Compound  Symmetry  System  Functional  Remark  Result  measured
SnPtRh2  P4/mmm, tetragonal  -  r²SCAN  without LO-TO splitting  highest phonon wavenumber at q = 0 (without LO–TO splitting) 215 cm-1  -
In2GaAs3  I-4m2  -  PET-OMat-S (machine-learned potential)  -  ΔEf -0.25 eV/atom  -
TaNb3Ga4  Cm  -  r²SCAN  -  average nearest-neighbor distance around Nb (CN = 11) 2.902 angstrom; average nearest-neighbor distance around Ta (CN = 11) 2.902 angstrom  -
GaAl4P3Se3  Pmm2, orthorhombic  -  DFT-LDA  doubtful: it includes the strain energy of another functional's geometry  ΔEf -0.67 eV/atom  -
Au2MgS4  I41/a, tetragonal  -  optPBE-vdW  doubtful: it includes the strain energy of another functional's geometry  ΔEf -0.51 eV/atom  -
15R-SiC  R3m, rhombohedral  at 10 GPa  r²SCAN  -  relative volume change -3.981 %  -
Cu2MgPd3  P-3m1, trigonal  -  MACE-MPA-0 (machine-learned potential)  -  lowest zone-center optical phonon frequency (negative if imaginary) 53.33 cm-1  -
ordered Ba0.5Ca0.5Mg  P4/mmm, tetragonal  -  MS0  -  ΔEf -0.01 eV/atom  -
Mo3SnS2Se6  P3m1, trigonal  -  r²SCAN+D3(BJ)  -  lowest zone-center optical phonon frequency (negative if imaginary) 14.68 cm-1  -
GaAuSTe  Cc, monoclinic  -  BLYP  -  average volume per atom 31.0 Å³ per atom  -
HfZrRu2Sb2  P-4m2  +2.4% uniaxial strain along [110], other dimensions held  GGA-PBEsol  -  lowest zone-center optical phonon frequency (negative if imaginary) 86.66 cm-1  -
BiKFr2H2F4  I4/mmm, tetragonal  -  HSE  -  average volume per atom 23.1 Å³ per atom  -
Ba4PoTe3  Pm-3m, cubic  -  GGA-PBEsol  -  polycrystalline longitudinal sound velocity 3.124 km s⁻¹; transverse sound velocity vt of the polycrystalline aggregate 1.766 km s⁻¹; Debye characteristic temperature from elastic data 167.5 K  -
YLaO4  P1, triclinic  -  GGA-PBEsol  -  ΔEf -2.94 eV/atom  -
Al2GaLa2Ge  P-6m2, hexagonal  -  vdW-DF2  doubtful: it includes the strain energy of another functional's geometry  ΔEf -0.57 eV/atom  -
Nb3Ni2  I4/mmm  -  r²SCAN  -  D_calc 8.717 g cm⁻³; mean NN distance 2.658 angstrom; lattice parameter a 3.204 angstrom; lattice constant c 14.70 angstrom; avg. NN distance at the Ni site (14 neighbors) 2.816 angstrom  -
PtMo3  P2/m, monoclinic  -  GGA-PBEsol  -  lowest zone-center optical phonon frequency (negative if imaginary) 88.34 cm-1  -
In2BNP2  Cm, monoclinic  -  GGA-PBEsol  -  average volume per atom 16.8 Å³ per atom  -
BaSr2Sb2  P-3m1  -  PBEsol+SOC  -  theoretical bandgap 1.05 eV  -
SnPb5S5Te  P3m1, trigonal  -  M06-SX  -  theoretical minimum direct band gap 0.936 eV  -
Sn2CdSrP4  I-4, tetragonal  -  r²SCAN+D3(BJ)-ATM  -  orientationally averaged effective hole mass (harmonic average) 0.233 m0  -
BiHgRbBrCl5  P1, triclinic  -  DFT-LDA  doubtful: it includes the strain energy of another functional's geometry  alloy formation enthalpy from the P312 parent compounds RbHgBiBr6 and RbHgBiCl6 4.818 meV/atom  -
Al2InSbAs2  P3m1, trigonal  -  AM05  -  orientationally averaged effective hole mass (harmonic average) 0.116 m0  -
Sb4Se4Br3Cl  Cm  -  r²SCAN+D3(BJ)  -  average nearest-neighbor distance around Cl (CN = 3) 2.884 angstrom; average nearest-neighbor distance around Br (CN = 3) 3.011 angstrom  -
W2ZrS5Se  Cm, monoclinic  +0.75% biaxial strain in the (001) plane  rev-vdW-DF2  -  energy relative to the unstrained structure 0.834 meV/atom; mean in-plane stress (negative in compression) 0.872 GPa  -
LiRh2Ti  P4/mmm, tetragonal  -  r²SCAN  -  average volume per atom 13.4 Å³ per atom  -
SnPb4Se5  C2/m, monoclinic  -  DFT-LDA  -  average volume per atom 26.8 Å³ per atom  -
Ti3FeRh2  P4/mmm  on the lattice of Zr3FeRh2  vdW-DF2  doubtful  net magnetization 0.12 Bohr magnetons per atom  -
MnCo2Ge  Fm-3m  -4.5% biaxial strain in the (001) plane  r²SCAN+rVV10  -  net magnetization 1.25 Bohr magnetons per atom  unstrained MnCo2Ge (Fm-3m): saturation moment per atom 1.27 μB (magnetisation measurement)
LaNi4Al  Cmmm  -  GGA-PBEsol  -  ΔEf -0.45 eV/atom  LaNi4Al (P6/mmm): formation enthalpy -246.8 kJ/mol (298 K)
Sn4Ge3PbSi2  R3m, rhombohedral  -  PET-OMAD-S (machine-learned potential)  -  elastic constant C44 19.95 GPa; highest Gamma-point phonon wavenumber of the calculated cell 321.6 cm-1; alloy formation enthalpy from the R3m parent compounds Sn4Ge3Si3 and Sn4Ge3Pb3 36.02 meV/atom; Poisson's ratio νH in the Hill approximation 0.306; polycrystalline longitudinal sound velocity 3.779 km s⁻¹; transverse sound velocity vt of the polycrystalline aggregate 1.999 km s⁻¹  -
GaAuYMg  F-43m, cubic  +2% uniaxial strain along [110]  TM  doubtful: the cell may not be fully relaxed  energy relative to the unstrained structure 2.728 meV/atom; axial stress under uniaxial loading (tensile positive) 2.150 GPa  -